We ran DFT (r2SCAN) on the (010) surface of Ga16Al16As31N [Fmm2] and found that its surface energy per unit area is 0.76 J/m^2. We ran RPBE on the CoTh₂C(010) surface [Cmcm] and found that its RPBE E_ads(N₂, molecular) is -0.73 eV.